DFT results

BLYP gives Cd3SSeTe (Imm2) a ΔHf of -0.5 eV per atom.
DFT-PBEsol predicts that Co3Rh5 (P4/mmm) has a ΔHf of 0.1 eV per atom.
MS0 predicts that Ba2Os2O7 (Fd-3m) (remark: doubtful: it includes the strain energy of another functional's geometry) has a ΔHf of -1.6 eV per atom.
LAK predicts that HgZn4S2Te3 (Cm) (remark: doubtful: it includes the strain energy of another functional's geometry) has a ΔHf of -0.6 eV per atom.